Computed values

HSE06 on r2SCAN geometries run on cubic GaP (space group F4̄3m), carbon on the phosphorus sublattice at the P-core 30° Shockley partial dislocation, Burgers vector 1/6⟨112⟩, line along ⟨110⟩, glide plane (111), core structure: glide set, with its core atoms paired along the line, one defect per 15.4 Å of line (remark: not checked against measurements) finished: thermodynamically stable defect charge state at the core, midgap Fermi level = -1 e, equilibrium charge state q in the bulk for EF = E_VBM + Eg/2 = -1 e
r2SCAN+rVV10//rev-vdW-DF2 run on CH₃C(CH₂)NC(CH₂)NC(CH₂)CH₃* → CH₃C(CH)NC(CH₂)NC(CH₂)CH₃* + H* step on a η2-CuAl(001) slab with Al/Cu termination, Miller indices referred to axes b < c < a (remark: not checked against measurements) finished: ΔE_rxn (species adsorbed separately) = 0.07 eV